First-principles data

formula	symmetry	system	expt.	functional	remark	result
Cd3 Hg1 Te4	Pm-3m	-	-	LDA	-	mean atomic volume 26.3 A^3/atom
Mo1 O5 W1	Pm	-	-	PBEsol	-	mean atomic volume 13.1 A^3/atom
Al6P2As3Sb	Cm	-	-	GFN1-xTB (tight binding)	-	mean atomic volume 22.0 A^3/atom
Ni	Fm-3m	(111) surface, 6.0 Å film	Ni (Fm-3m): mean surface energy = 2.28 J/m² (solid-vapor surface)	PBEsol	-	surface formation energy 2.31 J m⁻²
C1 Hf1 N1 Zr1	R3m	neutral zirconium vacancy, 28 atoms per supercell, pure elements as reference	-	revPBE	doubtful: it includes the strain energy of another functional's geometry	ΔEf 5.04 eV
Ga2 Li3 (0001)	R-3m	4.6 Å slab	-	PBEsol	doubtful	mean distance to the closest neighbouring atom 2.583 Å; shortest interatomic distance 2.562 Å
Fe3 Li2 O8 V1	P63mc	neutral vanadium-on-iron antisite defect, supercell of 28 atoms	-	PBEsol	doubtful	density of states within about 0.4 eV of the Fermi energy 0.519 states/eV per atom; degree of spin polarisation around EF -77.17 %; net spin magnetisation per cell 3 μB; maximum local spin moment 1.080 μB
Sn2PtS2Se4	Cm	sheet, 2 layers	-	PBE+D3(BJ)	-	mean distance to the closest neighbouring atom 2.546 Å; thickness between the outermost atoms 8.991 Å; mean interlayer distance 5.748 Å